## vacancy-ordered double perovskite Cl6Rb2W in Fm-3m
PBE results
DOS within ~0.2 eV of E_F: 1.334 states/eV per atom
Voigt–Reuss–Hill shear modulus: 5.48 GPa
Young's modulus E in the Hill approximation: 13.97 GPa
C11: 15.63 GPa
C12: 7.60 GPa
C44: 6.76 GPa

## ordered PdSi0.25Ge0.75 in Pm, lattice parameters set to Ni4SiGe3 values
PBE results
DOS within ~0.2 eV of E_F: 0.234 states/eV per atom

## Ag2AlLi in P4/mmm, +1% (001) biaxial strain
PBE+SOC results
DOS within ~0.2 eV of E_F: 0.258 states/eV per atom
average v_F: 11.96 10⁵ m/s

## Ag2Zr in I4/mmm
r²SCAN results
DOS within ~0.2 eV of E_F: 0.526 states/eV per atom
average v_F: 2.376 10⁵ m/s

## Si4Ti3W in Pmm2
PBEsol results
remark: doubtful: the average over energy may be far from the value at the Fermi level itself, and can even change the other way
DOS within ~0.2 eV of E_F: 0.495 states/eV per atom

## palladium monosilicide in P213, lattice parameters set to CoSi values
PW91 results
DOS within ~0.2 eV of E_F: 0.295 states/eV per atom

## Mo3N4Nb in P2/m, [001] axis strained uniaxially by -0.5%
PBEsol results
DOS within ~0.2 eV of E_F: 0.470 states/eV per atom
strain energy per atom: 0.574 meV/atom
applied uniaxial stress (σ > 0 for tension): -3.646 GPa

## VPtNi in Pmmm, -1.5% biaxial strain in the (001) plane
WC results
DOS within ~0.2 eV of E_F: 0.765 states/eV per atom

## Cu2NiZn in P4/mmm, +1% (001) biaxial strain
PBE results
DOS within ~0.2 eV of E_F: 0.279 states/eV per atom
average v_F: 6.468 10⁵ m/s

## B2Re2Ru in P4/mbm
r2SCAN+rVV10 results
DOS within ~0.2 eV of E_F: 0.557 states/eV per atom

## zinc blende gallium bismuthide, ε = +1.6% along [001], all other strain components zero
r²SCAN results
remark: doubtful: the k-mesh, or the interpolation on it, may be too coarse
DOS within ~0.2 eV of E_F: 0.071 states/eV per atom

## CN2Ti2Zr in I4/mmm, -4.5% (110) biaxial strain, out-of-plane dimension fixed
PBEsol results
DOS within ~0.2 eV of E_F: 0.338 states/eV per atom
strain energy per atom: 109.6 meV/atom
avg. in-plane stress (+ = tension): -41.73 GPa

## calcite-type iron carbonate
r²SCAN results
DOS within ~0.2 eV of E_F: 0.808 states/eV per atom
spin polarization near the Fermi level: -100 %
largest on-site spin moment: 3.466 Bohr magnetons
experiment: ordered moment = 5 μB (calcite type, for Fe, neutron diffraction)

## FeB-type titanium monosilicide, pressure: 20 GPa
MS2 results
DOS within ~0.2 eV of E_F: 0.235 states/eV per atom

## barium iron niobate in P4/mmm, ε = +3.6% along [001], all other strain components zero
AM05+U results
remark: not the ground state
DOS within ~0.2 eV of E_F: 0.040 states/eV per atom
spin polarization near the Fermi level: 22.35 %
largest on-site spin moment: 4.249 Bohr magnetons

## Co3NiSi4 in R3, +3% biaxial strain in the (0001) plane, other dimensions held
PBEsol results
DOS within ~0.2 eV of E_F: 0.418 states/eV per atom

## CoPt3Si4 in Pm, +1% (001) biaxial strain
AM05 results
DOS within ~0.2 eV of E_F: 0.277 states/eV per atom

## ordered Hf0.5Ti0.5N in P-6m2, -3% (11-20) biaxial strain, out-of-plane dimension fixed
PBEsol results
DOS within ~0.2 eV of E_F: 0.228 states/eV per atom
strain energy per atom: 45.34 meV/atom
avg. in-plane stress (+ = tension): -24.64 GPa

## Bi2HfMg in R-3m
PBE results
DOS within ~0.2 eV of E_F: 0.361 states/eV per atom
average v_F: 5.563 10⁵ m/s

## Ir3Ni2Ru in P3m1
r²SCAN results
DOS within ~0.2 eV of E_F: 1.177 states/eV per atom

## Au2Th in P6/mmm
r²SCAN results
DOS within ~0.2 eV of E_F: 0.559 states/eV per atom
average v_F: 5.111 10⁵ m/s

## molybdenum phosphide in P-6m2, pressure: 5 GPa
PBE results
DOS within ~0.2 eV of E_F: 0.387 states/eV per atom
average v_F: 6.233 10⁵ m/s

## NbMoS2Se2 in P3m1, -2.4% biaxial strain in the (0001) plane
PBE+D3(BJ) results
DOS within ~0.2 eV of E_F: 0.456 states/eV per atom
strain energy per atom: 16.84 meV/atom
avg. in-plane stress (+ = tension): -5.865 GPa

## chromium niobate in Cmmm
PBE results
DOS within ~0.2 eV of E_F: 0.141 states/eV per atom
spin polarization near the Fermi level: 92.28 %
largest on-site spin moment: 2.951 Bohr magnetons